HSE06 hybrid DFT gives boron interstitial close to the amorphous Al2O3/amorphous InGaZn4O7 interface (1.2 Å from interface 1 in a-InGaZn4O7, bonded to 3 O for q = +3 and to 3 O for q = +1) (remark: one site in one model; one charge is only metastable; not converged with the cell's size; its depth differs with its charge; this method missed its lab check; includes rebonding) an ε_vert(+2→+3) − E_VBM(a-InGaZn4O7) of 0.25 eV, an ionic relaxation energy in charge state +3 after a vertical transition from charge state +2 of 4.66 eV and a mass-weighted distortion ΔQ (+3/+2) of 10.5 amu^½ Å. HSE06 hybrid DFT predicts that oxygen interstitial close to the amorphous HfO2/amorphous InGaZn4O7 interface (1.0 Å inside a-InGaZn4O7 from interface 2, coordinated by 2 O (q = +2) or by 2 Hf and 1 Zn (q = -2)) (remark: one site in one model; a metastable level; the glass itself may hold the carrier; includes a wider rearrangement of the stack; not converged with the cell's size; its depth differs with its charge; this method missed its lab check) has an ε_vert(-1→-2) − E_VBM(a-InGaZn4O7) of 3.10 eV, an ionic relaxation energy in charge state -2 after a vertical transition from charge state -1 of 1.61 eV, an ε_vert(-2→-1) − E_VBM(a-InGaZn4O7) of 0.47 eV, an ionic relaxation energy in charge state -1 after a vertical transition from charge state -2 of 1.02 eV and a mass-weighted distortion ΔQ (-1/-2) of 4.7 amu^½ Å.